When KInI2 in P4/mmm is calculated with r²SCAN+rVV10, the in-plane (ab) electron effective mass is 0.22 m_e and the c-axis electron effective mass is 0.96 m_e.
When CuPt4RhFe2 in P4mm, no. 99 is calculated with DFT-r2SCAN, the formation enthalpy is -0.23 eV per atom.
We ran DFT-r2SCAN on Co2Te5 in C2/c, no. 15 and found that its plasma frequency is 2.26 eV, its rms band velocity at the Fermi level is 3.53 ×10⁵ m/s, its resistivity–mean free path product (ρλ) is 37.0 ×10⁻¹⁶ Ω m², its minimum plasma frequency is 2.05 eV, its largest intraband plasma frequency is 2.46 eV and its ρ0λ along the best axis is 33.5 ×10⁻¹⁶ Ω m².
When monoclinic barium iridate in C2/m, no. 12 is calculated with DFT-HSE06, the me* (lightest direction) is 1.6 m_e, the conduction-band density-of-states effective mass is 7.0 m_e, the CB effective density of states at 300 K is 4.7e+20 cm^-3, the effective mass (holes) is 1.7 m_e, the hole effective mass along the lightest direction is 0.59 m_e and the DOS effective mass m*_DOS (holes) is 5.3 m_e.
When MnY3B7 in Cmcm, no. 63 is calculated with DFT-r2SCAN, the B–B nearest-neighbor distance is 1.72 Å, the nearest-neighbour bond length d(Mn–B) is 2.27 Å and the nearest-neighbour bond length d(Y–B) is 2.62 Å.
When AuPd8Sr3 in R-3m, no. 166 is calculated with DFT-r2SCAN, the formation enthalpy is -0.57 eV per atom.
We ran DFT-r2SCAN on PaThSi2O8 in I-4m2, no. 119 and found that its calculated Eg^dir is 0.91 eV and its calculated E_gap with SO coupling is 0.72 eV.
When Mg3La2Ba in P4/mmm, no. 123 is calculated with DFT-r2SCAN, the worst-axis ρ0λ is 27.6 ×10⁻¹⁶ Ω m².